DFT results

Task: estimate the transition-state theory on PBEsol with r²SCAN+rVV10's prefactor result for a single In adatom at an A step (with a square microfacet) of Al(111) (remark: the same calculation in r2SCAN+rVV10 missed its lab check on barriers).
Answer: ledge-diffusion hop rate per path along the step bottom at 25 °C 8.3e+08 s⁻¹, ledge-diffusion hop rate per path along the step bottom at 100 °C 4e+09 s⁻¹, ledge-diffusion hop rate per path along the step bottom at 250 °C 2.4e+10 s⁻¹ and ledge-diffusion hop rate per path along the step bottom at 400 °C 6.4e+10 s⁻¹